DFT results

With r2SCAN, we obtain for triclinic SrGe2O5 in P-1, No. 2 (at T = 600 K) a frequency below which heat is carried (50%) of 68 cm-1 and a frequency below which heat is carried (90%) of 319 cm-1.
With r2SCAN, we obtain for rhombohedral RbScS2 in R-3m, No. 166 (at T = 600 K) a frequency below which heat is carried (50%) of 61 cm-1 and a frequency below which heat is carried (90%) of 225 cm-1.